Calculated properties

r2SCAN+rVV10 predicts that an S vacancy with added Cl near the interface of amorphous HfO2 on monolayer WS2 (1.5 Å into the monolayer WS2 from interface 1) (remark: one site in one model; includes a wider rearrangement of the stack; its depth differs with its charge; not checked against measurements) has an energy released on binding a free Cl atom, with the defect in charge state -1 both before and after of 3.58 eV, an energy released on binding a free Cl atom, with the defect in charge state -2 both before and after of 4.14 eV and a binding energy relative to a free Cl atom, positive if bound, Fermi level at the conduction-band bottom of 1L WS$_2$ of 3.94 eV.
HISS predicts that an O vacancy with added Cl near the interface of amorphous La2O3 on amorphous SiO2 (0.5 Å into the amorphous La2O3 from interface 1) (remark: one site in one model; a nearby site is lower; a lower state of another sort isn't counted; a lower structure may be missing; not checked against measurements) has a binding energy with respect to atomic Cl (positive = exothermic binding) at E$_F$ = E$_V$ of amorphous La$_2$O$_3$ of 2.38 eV.
HISS predicts that a Si DB (N_3 back-bonds) with added Cl, Si$_3$N$_4$ on polar Al$_{0.25}$Ga$_{0.75}$N, near-interface (interface 2 between Al$_{0.25}$Ga$_{0.75}$N (N face, (000$\bar{1}$)) and amorphous Si$_3$N$_4$, 1.0 Å into the Si$_3$N$_4$) (remark: one site in one model; the site was built around H, so may be tight; a lower structure may be missing; not checked against measurements) has an energy released on binding a free Cl atom, with the defect in charge state 0 both before and after of 3.89 eV, a binding energy relative to an isolated Cl atom (positive if bound) with the Fermi level at the valence band maximum of Al$_{0.25}$Ga$_{0.75}$N of 0.32 eV, a Cl removal energy referenced to the free atom at E$_F$ = (E$_c$ + E$_v$)/2 of Al$_{0.25}$Ga$_{0.75}$N (positive if bound) of 2.62 eV and an E$_{bind}$(Cl) (isolated-atom reference, exothermic positive, E$_F$ = E$_{CBM}$ of Al$_{0.25}$Ga$_{0.75}$N) of 3.32 eV.
HISS gives a V_O–Cl pair near the Al$_2$O$_3$/Al$_{0.25}$Ga$_{0.75}$N(0001) heterointerface (interface 1 between Al$_{0.25}$Ga$_{0.75}$N (Ga face, (0001)) and amorphous Al$_2$O$_3$, 0.8 Å into the Al$_2$O$_3$) (remark: one site in one model; not checked against measurements) an energy released on binding a free Cl atom, with the defect in charge state +1 both before and after of 3.01 eV and an E$_{bind}$(Cl) (isolated-atom reference, exothermic positive, E$_F$ = E$_{CBM}$ of Al$_{0.25}$Ga$_{0.75}$N) of 1.26 eV.
DFT-HSE06 gives an N vacancy with added Cl near the interface of SiO2 on the polar faces of GaN (1.3 Å into the GaN from interface 1, the Ga face, (0001), of GaN against SiO2) (remark: one site in one model; the defect moves or rebonds away from this site; includes a wider rearrangement of the stack; a lower state of another sort isn't counted; its rebonding leaves an atom further out short of a bond; not checked against measurements) a binding energy relative to an isolated Cl atom (positive if bound) with the Fermi level at the valence band maximum of GaN of 0.52 eV and a Cl removal energy referenced to the free atom at E$_F$ = (E$_c$ + E$_v$)/2 of GaN (positive if bound) of 2.12 eV.
DFT-HSE06 gives an arsenic dangling bond with three Ga neighbours plus an added Cl atom, near the interface of a HfO$_2$ on GaAs(110) stack (d = 1.1 Å from interface 2 into GaAs, lower GaAs(110)/HfO$_2$ interface) (remark: one site in one model; the site was built around H, so may be tight; a lower structure may be missing; the passivant also bonds to other atoms; a nearby site is lower; a lower state of another sort isn't counted; not checked against measurements) an energy released on binding a free Cl atom, with the defect in charge state 0 both before and after of 2.29 eV.